First-principles data

bixbyite Y2O3, nitrogen-on-oxygen substitution (N_{O}), charge +3, spin 1, about C1 symmetry, nucleus: Y with 5 O at 2.12 to 2.28 Å and 1 N at 2.68 Å, 2.68 Å from the atom with the most spin by r2SCAN on HSE06 geometries (remark: this charge is never the stable one; the isotropic part lacks core polarization) → isotropic hyperfine constant a of yttrium-89 -1.72 MHz, ⁸⁹Y dipolar hyperfine coupling constant T (A∥ = A_iso + 2T) -1.18 MHz